DFT results

According to r2SCAN+SOC, ordered K0.5Na0.5BaBr3 in R3 (+0.75% biaxial strain in the (0001) plane) has a calculated Eg (direct) of 4.980 eV.
At the r2SCAN+rVV10 level, Mg3MnFe2Pt6 in Cmmm (remark: not the ground state) shows a magnetic moment per atom of 1.02 μB per atom.